Task: estimate the WC result for ordered Hg0.4Mg0.6S0.8Se0.2 (R3m) (+1.5% shear strain between [11-20] and [0001]).
Answer: reciprocal of the direction-averaged inverse hole effective mass 0.275 mₑ, elastic strain energy 0.208 meV atom⁻¹ and shear stress 0.179 GPa

Q: What does TM give for AsAuC2Ta4 (P-6m2) (-1.6% biaxial strain in the (0001) plane)?
A: The DOS within ~0.2 eV of EF is 0.408 states/eV per atom, the elastic strain energy is 5.483 meV atom⁻¹ and the mean in-plane stress (negative in compression) is -4.046 GPa.

Task: estimate the LDA result for Al5CoNi4 (P3m1) (at 4 GPa).
Answer: magnetization M 0.09 μB per atom

Q: What does HSE06+D3(BJ) give for C31H27NO (P1)?
A: The calculated energy gap is 2.69 eV.

Q: What does LDA give for MnS2 (P-3m1) (+3.6% biaxial strain in the (0001) plane)?
A: The DOS within ~0.2 eV of EF is 0.695 states/eV per atom, the mean carrier speed at the Fermi energy is 2.618 10⁵ m/s, the spin polarization P close to the Fermi level is -58.33 %, the max. atomic spin moment ms is 2.471 Bohr magnetons, the magneto-crystalline anisotropy energy per atom (positive values indicate an easy axis) is -0.058 meV atom⁻¹ and the magnetocrystalline anisotropy energy density (positive for an easy axis) is -0.592 MJ/m³.
As measured, unstrained MnS2 (Pa-3) has an ordered moment of 5 μB (for Mn, 4.2 K).

Q: What does r2SCAN+D3(BJ) give for C4H4N8 (P21/c) (at 4 GPa)?
A: The distance from nitrogen to the furthest atom in its first coordination sphere is 1.366 angstrom and the relative volume change is -15.06 %.

Q: What does PBEsol give for CuF6InRb (P312)?
A: The max. atomic spin moment ms is 0.746 Bohr magnetons.

Q: What does r2SCAN give for Ag2Cu5 (I4/mmm) (started as I4/mmm)?
A: The volume is 13.1 Å^3/atom.

Task: estimate the N12 result for MoZn2 (Cmcm).
Answer: DOS within ~0.2 eV of EF 0.457 states/eV per atom

Q: What does PBEsol+DMFT give for Co2IrPt2 (P4/n)?
A: The largest screened d-shell local moment in the paramagnetic phase is 0.960 Bohr magnetons, the largest unscreened (instantaneous) d-shell local moment is 1.706 Bohr magnetons and the m*/m_band is 2.068.

Q: What does LAK give for V3Zn (Pm-3m)?
A: The magnetization M is 0.46 μB per atom.

Task: estimate the r2SCAN result for BrHMnO (Pmc21) (on the lattice of HMnOCl).
Answer: magnetization M 0.00 μB per atom

Task: estimate the r2SCAN result for Y2SiCrO8 (I-4) (at 4 GPa).
Answer: median optical excitation energy 4.997 eV

Q: What does SevenNet-l3i5+D3(BJ) (machine-learned potential) give for C14H20AgF12N2O2 (P2/c)?
A: The volume is 9.6 Å^3/atom.

Task: estimate the GW (G0W0@PBE) result for C14H14N4O4 (P-1).
Answer: calculated direct gap Eg,dir 4.282 eV

Q: What does r2SCAN+rVV10 give for ordered MoS0.25Se0.75Te (Cm) (+3.6% shear strain between [010] and [100])?
A: The electron band mass is 0.63 mₑ.

Q: What does r2SCAN give for HfMg2Pb (P4/mmm) (+4.5% shear strain between [100] and [001])?
A: The DOS within ~0.2 eV of EF is 0.413 states/eV per atom, the mean carrier speed at the Fermi energy is 6.328 10⁵ m/s, the elastic strain energy is 6.829 meV atom⁻¹ and the shear stress is 2.224 GPa.

Q: What does evGW0@r2SCAN give for Ca3ZnO4 (Amm2)?
A: The calculated energy gap is 4.27 eV.

Q: What does optB88-vdW give for Sc2GeO4 (Fd-3m) (at 12 GPa)?
A: The calculated direct gap Eg,dir is 2.316 eV.

Q: What does DD-RSH-CAM give for K2MnBr4 (I4/mmm) (on the lattice of Rb2MnBr4)?
A: The max. atomic spin moment ms is 4.696 Bohr magnetons.

Task: estimate the PBEsol result for Ag2NiS4Sn (I-4).
Answer: magnetization M 0.00 μB per atom

Q: What does rSCAN give for L12 Pd3Ti?
A: The calculated energy gap is 0.00 eV.

Q: What does GFN1-xTB (tight binding) give for Cu6Sn (R-3m)?
A: The elastic stiffness coefficient c11 is 148.2 GPa, the elastic stiffness coefficient c12 is 81.35 GPa, the elastic stiffness coefficient c13 is 61.64 GPa, the elastic stiffness coefficient c33 is 161.1 GPa and the elastic stiffness coefficient c44 is 16.23 GPa.

Q: What does PET-MAD-S 1.6 (machine-learned potential) give for As3CsMg2Sn2 (Pmmm)?
A: The formation energy per atom is -0.34 eV per atom.